Simulation summary

r2SCAN + T-matrix and Boltzmann transport gives a Sn_C center in 3C-carborundum (charge state +3, 3 unpaired electrons, free-carrier scattering neglected, defect concentration 1 × 10²⁰ cm⁻³) (remark: this method missed its lab check on dopants that give free carriers; leaves out scattering by the defect's spin or reorientation; may not be converged in the phonon mesh) a lattice thermal conductivity at 300 K (with only the defect's mass change) of 195 W/(m K).